Simulation summary

- tetragonal ordered Sr2Zn0.5Cd0.5 in P4/nmm, no. 129: PET-MAD-S 1.6 (machine-learned potential) bulk modulus 17 GPa
- tetragonal niobium tungsten titanium carbide Nb2W3TiC6 in P4mm, no. 99: PET-OMat-S (machine-learned potential) bulk modulus 311 GPa
- orthorhombic tin mercury sulfide SnHg3S4 in Pmm2, no. 25: SevenNet-0 (machine-learned potential) bulk modulus 44 GPa
- Mg3Pd4Cd2 in P-3m1, on the lattice of Mg3Pd4In2: MACE-MPA-0 (machine-learned potential) bulk modulus 79 GPa
- rhombohedral Mg2Zn5Se2Te5 in R3m, no. 160: PET-OMat-S (machine-learned potential) bulk modulus 42 GPa
- tetragonal Mn-Ni-Cu compound MnNi6Cu in P4/mmm, no. 123: DFT-PBEsol bulk modulus 201 GPa
- CdZn3S2Se2 in Pmm2: HSE12s bulk modulus 66 GPa
- Ga4Al2As3P3 in P3m1: PET-OMAD-S (machine-learned potential) bulk modulus 72 GPa